Simulation summary

| formula | symmetry | theory | width of the hyperbolic region [eV] | mean ε2 over 800–2500 nm (interband only, no Drude term) |
|---|---|---|---|---|
| BaPt3AuGa | P-6m2 | r2SCAN | 0.00 | 30 |